- In3TaTe4 in I-43m: r²SCAN formation enthalpy -0.25 eV per atom
- Cs8(SH)4(SeH)3F in Pm: r2SCAN+rVV10 formation enthalpy -1.08 eV per atom
- Pt8Pb in I4/mmm: r²SCAN density ρ 20.32 g/cm3, atomisation energy per atom 5.38 eV per atom, density of states at the Fermi level 1.077 per eV per atom
- rock-salt hafnium mononitride, neutral missing N atom: r²SCAN net moment change per monovacancy (ΔM_vac) 0.00 μ_B
- KBeAs in P4/nmm: r2SCAN+rVV10 bulk modulus 33 GPa
- Sr7Cd4As4Te5 in R-3m: r2SCAN+rVV10 calculated bandgap energy 0.82 eV
- LaTiClF6 in P21/m: r²SCAN total magnetic moment per atom 0.00 μ_B/atom
- Mg3In4Ga in I4/mmm: r²SCAN formation enthalpy -0.08 eV per atom
- RbHf3TiN5 in R-3m: r²SCAN Wulff shape elongation 1, ECS flatness 4, fractional area of the dominant set of symmetry-equivalent faces on the Wulff polyhedron 67 %, ⟨γ⟩_Wulff 0.78 J/m^2, formation energy E_f of 5 nm NPs -1.546 eV per atom, ECS sphericity 0.64
- B11C12N9 in Pm: r²SCAN density ρ 2.16 g/cm3, decomposition energy (negative if stable) 76 meV/atom, atomisation energy per atom 7.04 eV per atom, density of states at the Fermi level 0.06 per eV per atom
- CsRbTlAlS4 in C2/c, Be on Al's site: r2SCAN, against HSE06's band edges position of the defect's donor level below E_CBM 1.34 eV, acceptor ionisation energy (EA − EV) 1.21 eV, ionisation energy of the defect's deepest level with respect to the closer band edge 1.21 eV
- Lu2Se3 (lutetium sesquiselenide) in Ia-3: r²SCAN bulk modulus 60 GPa